| formula | space group | case | method | remark | result |
|---|---|---|---|---|---|
| VRhCo4 | F-43m | - | LDA | doubtful | N(E) within ~0.2 eV of EF 1.703 states/eV per atom; degree of spin polarisation around EF -56.85 %; max. atomic spin moment ms 1.396 μB |
| B4PAsSb2 | Pmm2 | at 6 GPa | B3PW91 | - | calculated minimum direct band gap 1.364 eV |